B3LYP-D4/C-PCM gives the aqueous cleavage of the Al-N bond of [Al(OH)3-NH2]⁻ (a cluster model of AlN in an alkali) by F⁻ (3 further explicit waters, etchant at 1 mol/L, a path on which the metal first binds the new group) (remark: this method missed its lab check; continuum solvation is poor at so high a charge; the metal has fewer neighbors than in many solids, so may react far more easily than its film; the metal may hold too few waters; ωB97M-V's barriers on metals are below measured ones) a Gibbs free energy rise ΔG (25 °C, between the two barrier-defining points of ωB97M-V) of 47.1 kJ mol⁻¹. harmonic transition-state theory on RPBE//rev-vdW-DF2 gives the MoSi2(10-11) surface reaction CO2* → CO* + O* (hexagonal crystal structure, Si-terminated slab) a log10 of the site-normalized backward rate constant in s⁻¹ at unit coverages, 300 °C of 0.2 and a base-10 logarithm of the reactive sticking coefficient at 300 °C of -7.2. r2SCAN predicts that Ba-substituted polar orthorhombic Hf0.5Zr0.5O2 with Ba on 3.12% of cation sites and 1.56% of the O sites vacant to compensate it ((111) film at +3% biaxial strain, one quasi-random Zr16Hf15BaO63 cell, single domain, axis 1 the long one and 3 along the polarization as counted from fluorite) (remark: not checked against measurements; functionals disagree widely) has a piezoelectric stress coefficient e33 of -2.80 C/m2. HSE06 gives a carbon-for-silicon substitution in β-Si3N4 (P63/m, #176) (charge +1, spin 1/2, about Cs symmetry) a spin population summed over all C atoms of 0.00 electrons, a spin population summed over all N atoms of 0.98 electrons and a spin population summed over all Si atoms of 0.02 electrons. PBEsol (partly with r²SCAN force constants) + T-matrix and Boltzmann transport predicts that an iridium-for-gallium substitution in wurtzite GaN (P63mc, #186) (charge +2, no free-carrier scattering, averaged over directions) (remark: the same calculation in r2SCAN missed its lab check on dopants that give free carriers; the defect's scattering is probably a little low; from a small supercell, whose images affect the defect strongly) has a lattice thermal conductivity κL (300 K, 1e17 defects/cm³) of 223 W/mK, a phononic thermal conductivity at 300 K with 1 × 10¹⁸ defects per cubic centimeter of 213 W/mK, a lattice thermal conductivity (LTC) with 1 × 10^19 defects/cm^3 at T = 300 K of 168 W/mK, a κL at 300 K with 1 × 10²⁰ defects/cm³ of 80.3 W/mK and a κL at 300 K with 1 × 10²¹ defects/cm³ of 26.9 W/mK. LDA gives polar orthorhombic (space group No. 29) Hf0.5Zr0.5O2 with Ge on 6.25% of cation sites and uncompensated V_O on 3.12% of the O sublattice (stress-free, one quasi-random Hf15Zr15Ge2O62 cell, single domain, axis 1 the long one and 3 along the polarization as counted from fluorite) (remark: not checked against measurements; functionals disagree widely) a piezoelectric coefficient d33 of -5.6 pm/V and an effective thin-film piezoelectric constant d33,f, clamped in plane, along c of -7.47 pm/V. optB88-vdW//r²SCAN+rVV10 gives the reaction SiH4 → SiH3* + H* on amorphous Al2O3 with 7.2 OH per nm² (1.11 nm² cell) (remark: r2SCAN+rVV10 missed its lab check on barriers; includes a surface proton's move; one patch of a glass that a learned potential made; the slab has a lower form) a reaction barrier from the adsorbed state of 1.01 eV. rev-vdW-DF2 predicts that CCO* dissociation to C2* + O* at the (0001) surface of cobalt (remark: not checked against measurements) has a reaction energy E_rxn, non-interacting separate adsorbates of 0.07 eV. harmonic transition-state theory on optB88-vdW//rev-vdW-DF2 predicts that the reaction SiH4* + F* → SiH3* + HF* on Si-terminated C54-TiSi2(111) (remark: the same calculation in rev-vdW-DF2 missed its lab check on barriers; a pose with a barely broken bond is lower; the barrier may be far too high, as the path may not begin at the reactant's lowest pose) has a common logarithm of the rate constant of the forward reaction in s⁻¹ per site, at 200 °C and unit coverages of -5.1, a common logarithm of the rate constant of the forward reaction in s⁻¹ per site, at 300 °C and unit coverages of -2.5 and a common logarithm of the rate constant of the forward reaction in s⁻¹ per site, at 400 °C and unit coverages of -0.6. HSE06 gives a pair made of boron at a substitutional site and interstitial silicon in Si-I (charge 0, spin 1/2, about Cs symmetry, nucleus: Si with 1 B at 2.02 Å and 3 Si at 2.35 to 2.38 Å, 2.02 Å from the atom with the most spin) (remark: this charge is never the stable one; the isotropic part lacks core polarization) a ²⁹Si A-tensor principal component of least magnitude of -19.5 MHz, a ²⁹Si A-tensor principal component of second-largest magnitude of -20.1 MHz and a largest-magnitude principal value of the ²⁹Si hyperfine tensor of -22.5 MHz. HSE06 + Boltzmann transport with a constant mean free path gives hexagonal ScRuSi (r2SCAN structure) (remark: the same calculation in r2SCAN missed its lab check; the mean Hall coefficient's sign depends on the scattering that is assumed; so anisotropic that a polycrystal's value can lie far from the mean; numerically unsure, as it hardly conducts in one direction) a Hall carrier density at 295 K from the absolute value of the average Hall coefficient of 0.707 ×10²² cm⁻³. LAK on r²SCAN geometries predicts that a Ga atom (with a share of the trapped electrons; neighbours O at 1.88, 1.91 and 2.15 Å; nearest metal Zn at 2.43 Å; 2.56 Å from the defect) at interstitial H (charge -1; as a hydroxyl; nearest metals In at 2.5 Å, Ga at 2.6 Å, Ga at 2.7 Å, In at 2.8 Å and Ga at 2.9 Å) in a-InGaZnO4 (remark: such values missed their lab check; a learned potential made the glass; metals trap two of the electrons, and in HSE06 such forms are almost never as stable as charge +1; the sign means little, as η is near 1) has a C_Q (e²qQ/h) of ⁷¹Ga of -36.5 MHz and an asymmetry parameter η of the electric field gradient tensor of 0.99. r²SCAN on PBEsol geometries predicts that amorphous W80C20 (a-W80C20) (melt-quenched) (remark: a learned potential made the glass) has an approximate W contribution to the projected density of states at the Fermi level of 97 % and an approximate C contribution to the projected density of states at the Fermi level of 3 %. rev-vdW-DF2//PBE0-D3(BJ) predicts that the gas-phase reaction SiH3OC(CF3)(CHC(CF3)(O)) → SiH2OC(CF3)(CHC(CF3)(O)) + H has a reaction enthalpy at 298 K of 173.1 kJ mol⁻¹. HSE06 predicts that lithium in an interstitial position in anatase TiO2 (in the lowest form on its migration path) (remark: not checked against measurements) has a relaxation volume in charge state +1 with the Fermi level at the valence band maximum of 3.0 Å3 and a relaxation volume (charge state +1, electron reservoir at the CBM) of 2.7 Å3. r2SCAN predicts that an In atom (bonded to 5 O; 2.57 Å from the defect) at interstitial H (charge +1; as a hydroxyl; nearest metals Ga at 2.4 Å, In at 2.6 Å, In at 2.6 Å, Zn at 2.7 Å and Zn at 2.9 Å) in amorphous In-Ga-Zn-O (In:Ga:Zn = 1:3:6) (remark: such values missed their lab check, which had only other elements; a learned potential made the glass) has a ¹¹⁵In nuclear quadrupole coupling constant (C_Q) of 229 MHz and an asymmetry parameter η of the electric field gradient tensor of 0.45. scalar-relativistic r²SCAN gives the manganese–cobalt neutral-atom pair in isolation (lowest electronic state found) a gap from the lowest to the next electron configuration found with the atoms 0.7 Å apart of 0.70 eV, a gap from the lowest to the next electron configuration found with the atoms 0.8 Å apart of 0.36 eV, a gap from the lowest to the next electron configuration found with the atoms 0.9 Å apart of 0.05 eV, a gap from the lowest to the next electron configuration found with the atoms 1 Å apart of 0.02 eV, a gap from the lowest to the next electron configuration found with the atoms 1.1 Å apart of 0.24 eV and a gap from the lowest to the next electron configuration found with the atoms 1.2 Å apart of 0.07 eV. rev-vdW-DF2 gives the transformation of surface-bound Ti(NH2)Br4 into surface-bound Ti(HBr)(NH)Br3 on the nitrogen/titanium-terminated (100) face of TiN (remark: this method missed its lab check) a forward activation barrier from the adsorbed reactant of 1.33 eV. scalar-relativistic LDA predicts that the nitrogen–antimony neutral-atom pair in isolation (lowest electronic state found, spin-unrestricted) (remark: unlike r2SCAN's) has a net number of unpaired electrons at 1 Å of 0.00. ωB97X-D3(BJ) gives gaseous TaCl2(NH2) (name: amidodichlorotantalum) (remark: a ground state's spin is unsure) a Hirshfeld charge on Ta of 0.41 e, a Hirshfeld (stockholder) charge of each Cl atom of -0.17 e and a Hirshfeld charge of the amido ligand of -0.07 e. r2SCAN gives an O atom (bonded to 1 In and 3 Zn; 3.02 Å from the defect) at interstitial H (charge +1; as a hydroxyl; nearest metals Zn at 2.5 Å, Zn at 2.5 Å, Zn at 2.6 Å, Zn at 2.7 Å and Zn at 2.8 Å) in amorphous indium-zinc oxide (1:5 In:Zn) (remark: such values missed their lab check; a learned potential made the glass; includes a lasting rearrangement of the glass; the sign means little, as η is near 1) a ¹⁷O NMR quadrupolar coupling parameter C_Q of -2.31 MHz and an asymmetry parameter η of the electric field gradient tensor of 0.99. HSE06 (partly with r²SCAN force constants) + T-matrix and Boltzmann transport predicts that interstitial H in C (Fd-3m) (charge -1, no free-carrier scattering, 1e20 defects/cm³, 300 K, relaxation-time approximation) (remark: the same calculation in r2SCAN missed its lab check on dopants that give free carriers; from a small supercell, whose images affect the defect strongly) has a 50% accumulation frequency of the lattice thermal conductivity of 7.4 THz and a cutoff phonon mean free path for 50% accumulation of κ_lat of 1100 nm. r²SCAN+rVV10 predicts that a neutral Ca atom on Ga's site in bare GaN(10-10) surface (1.32 nm² cell) has a Bader charge of the Ca atom (in the second atomic layer) of 1.47 e, a Bader charge of the Ca atom (in the third atomic layer) of 1.44 e, a Bader charge of the Ca atom (in the fourth atomic layer) of 1.45 e and a Bader charge of the Ca atom (in the sixth atomic layer) of 1.44 e. HSE06 + Boltzmann transport with a constant mean free path predicts that ε-HfH2 (r2SCAN structure) (remark: the same calculation in r2SCAN missed its lab check) has a Hall carrier density at 295 K from the absolute value of the average Hall coefficient of 1.52 ×10²² cm⁻³ and a Hall mobility per nm of mean free path at 295 K of 2.20 cm²/Vs.